Calculated properties

Crystal & Space group & Functional & Remark & Formation energy [eV per atom] \\
\hline
rhombohedral BiSb₃Se₃Te₃ & R3m & optB88-vdW & doubtful: it includes the strain energy of another functional's geometry & -0.24 \\
hexagonal Ga₄N₃P & P6̄m2 & LDA & - & 0.12 \\
monoclinic Cr₂Rb₃O₂F₇ & C2/c & PBE+U & - & -2.71 \\
B2NP & P3m1 & rev-vdW-DF2 & - & -0.01 \\
tetragonal MoCuKN₂ & P4̄m2 & PET-OMat-S (machine-learned potential) & - & 0.02 \\
AgSn2As2 & R-3m & LDA & - & 0.03 \\
HfTaN2 & P4/mmm & PBEsol & - & -1.52 \\
hexagonal Pd₆GeSi₂ & P6̄2m & PBE & - & -0.61 \\
TaNbP2 & P-6m2 & PBE+rVV10L & - & -1.00 \\
monoclinic CoPS₃ & C2/m & PET-OMat-S (machine-learned potential) & doubtful: it includes the strain energy of another functional's geometry & -0.21 \\
GaAl3N4 & Cm & r²SCAN & doubtful: it includes the strain energy of another functional's geometry & -1.43 \\
trigonal AlAuSe₂ & P3m1 & PBEsol & - & -0.29 \\
monoclinic ordered Na₀.₅Li₀.₅MnS₂ & Pm & PBEsol & doubtful: it includes the strain energy of another functional's geometry & -0.58 \\
orthorhombic ordered CsPbCl₁.₅I₁.₅ & Pmm2 & r²SCAN & doubtful: it includes the strain energy of another functional's geometry & -1.50 \\
ScAgCoF6 & P321 & PBE+U & - & -2.92 \\
monoclinic AsSbSeTe₂ & Cm & PET-OMat-S (machine-learned potential) & doubtful: it relaxed to a cell whose proportions differ from the given one's by over 8% & -0.11 \\
orthorhombic NbTi₃Si₂Ge₂ & Pmmm & LDA & - & -0.51 \\
orthorhombic ordered InP₀.₂₅As₀.₇₅ & Cmm2 & PET-OMAD-S+D3(BJ) (machine-learned potential) & - & -0.13 \\
Al2NP & P-3m1 & LDA & - & -0.42 \\
orthorhombic ordered In₀.₈Ga₀.₂N & Imm2 & PET-OMAD-S (machine-learned potential) & - & -0.10 \\
tetragonal Zr₂HfGeO₈ & I4̄ & PBEsol & - & -3.15 \\
V2InSbO6 & P1 & PBE+U & - & -2.03 \\
monoclinic NiCoHfSi₂ & C2 & PBE & - & -0.75 \\
trigonal ordered AlSe₀.₇₅S₀.₂₅ & P3m1 & PBE+D3 & - & -0.76 \\